formula	symmetry	case	method	remark	result
Ni₃CrMg₆O₁₂	#155	-	PBE+U	-	lattice constant a 8.863 Å; lattice constant c 10.09 Å
GaAlN2	P3m1	-	DFT-PBEsol	-	elastic constant C33 382.9 GPa; elastic constant C44 97.50 GPa; Poisson's ratio (Hill average) 0.259; Vickers hardness (empirical estimate) 17.05 GPa; longitudinal speed of sound in a polycrystal 8.551 km/s; transverse speed of sound in a polycrystal 4.880 km/s
CoFe₃	#65	+3% [010] uniaxial strain, lateral dimensions fixed	DFT-PBE	-	mean distance to the nearest neighbour 2.455 Å; shortest distance from Fe to its first shell of neighbours 2.448 Å; longest distance from Fe to its first shell of neighbours 2.514 Å
SnNiAg₂	#6	+1.5% (001) biaxial strain	DFT-PBEsol	-	volume 17 Å³ per atom
Ga₅P₂As₂Sb	#44	-	HSE06+D3(BJ)	-	calculated smallest direct gap 1.287 eV
PbSe	-	sheet, +0.5% uniaxial strain in its plane, at right angles to a shortest lattice vector	DFT-r2SCAN	-	energy relative to the unstrained cell 0.115 meV/atom; uniaxial stress, positive in tension 0.172 N/m
Fe2PtPd3Ni2	Amm2	-	LAK	-	density of states within about 0.2 eV of the Fermi level 0.537 states/eV per atom; spin polarisation near the Fermi level -57.64 %; largest spin moment on one atom 3.446 μB
Hf₂LaKO₆	#123	-	DFT-PBEsol	doubtful	hole mass (harmonic mean over directions) 1.549 m_e
pyrite-type OsSe₂	-	-1.2% (001) biaxial strain	DFT-PBE	-	calculated band gap 0.0 eV
ordered Cd₀.₂₅Zn₀.₇₅Se	#25	+1.2% (100) biaxial strain	Stillinger-Weber (force field)	-	energy relative to the unstrained cell 2.529 meV/atom; mean in-plane stress, positive in tension 1.402 GPa
PbMgS₂	#115	-	HSE06@PBE	-	calculated band gap 1.5 eV
GeHgSTe	#123	-	DFT-PBEsol	-	volume 24 Å³ per atom
ilmenite-type CdGeO₃	-	-	DFT-PBEsol	-	calculated smallest direct gap 1.779 eV
SnCd₂Ag₄Mg	#166	-	DFT-PBE	-	lattice constant a 4.801 Å; lattice constant c 24.04 Å; density 8.299 g/cm³; mean distance to the nearest neighbour 2.896 Å; shortest distance from Sn to its first shell of neighbours 2.981 Å; longest distance from Sn to its first shell of neighbours 3.035 Å
ordered W₀.₅Mo₀.₅N	#164	-	DFT-PBEsol	-	density 12.91 g/cm³; mean distance to the nearest neighbour 2.166 Å
NbRuO₄	#65	+1.6% uniaxial strain parallel to [100]	DFT-PBE	-	density of states within about 0.2 eV of the Fermi level 0.522 states/eV per atom; spin polarisation near the Fermi level -41.91 %; largest spin moment on one atom 0.645 μB; energy relative to the unstrained cell 3.175 meV/atom; uniaxial stress, positive in tension 5.716 GPa